DFT results

LaBaTe2(11-20) (R-3m), 7.0 Å film
functional: r2SCAN+rVV10
surface energy: 0.8 J m-2

Sn3Gd (P4/mmm)
functional: LDA (VWN)
mean density of states in a window of roughly ±0.4 eV centred on EF: 0.937 states/eV per atom
maximum atom-resolved spin moment: 6.855 Bohr magnetons

BiNO4 (Aem2)
functional: r2SCAN+D3(BJ)
conduction-band effective mass: 0.89 mₑ

U2Cs2O7 (C2/m), V_U× defect, 33-atom cell, from the pure elements
functional: PBEsol
formation energy E_f: 14.1 eV

Pd3Cu3TiY (Pm)
functional: SevenNet-l3i5 (machine-learned potential)
remark: doubtful: the cell and its end members may not have kept one structure
mixing energy relative to YTiPd6 and YTiCu6 in the Pmm2 structure: -49.15 meV per atom

NiCu2Al4 (I4/mmm), neutral Ni-on-Al antisite, 28-atom cell
functional: r2SCAN
mean outward displacement of first-shell atoms from the defect site: 0.032 Å
max. displacement of host atoms: 0.148 Å

Zn5S4Te(100) (I-4), 13.0 Å film
functional: HSE06
ionization energy: 6.3 eV

Ta2Ti(110) (I4/mmm), 9.3 Å film
functional: HSE06
computed E_gap: 0.0 eV

Zn3Sn2O7 (Cmc21), Mg substituting for Zn (site 2 of 2), 1 in 12
functional: HSE06
unit-cell parameter a: 18.69 Å
lattice constant b: 5.324 Å
c-axis lattice parameter: 5.330 Å
avg. dopant–NN distance (4 neighbors): 2.037 Å
ΔV_atom/V_atom: -0.322 %

AlSnO3 (P-31m), (11-20) surface, 7.5 Å film
functional: HSE06
remark: doubtful: a missing or small moment may come from starting with too little spin, or none
computed E_gap: 0.0 eV

A15 W
functional: v2-sregTM
mean density of states in a window of roughly ±0.4 eV centred on EF: 0.390 states/eV per atom

AgZn7Ga4 (P-3m1), Li substituting for Ag, 1 in 4
functional: HSE06
mean density of states in a window of roughly ±0.4 eV centred on EF: 0.252 states/eV per atom